First-principles data

[GGA-PBE] RbHg4As3 (P4/mmm), on the lattice of CsHg4As3 (remark: doubtful): mean distance from the Rb site to its 16 nearest neighbours = 4.000 Å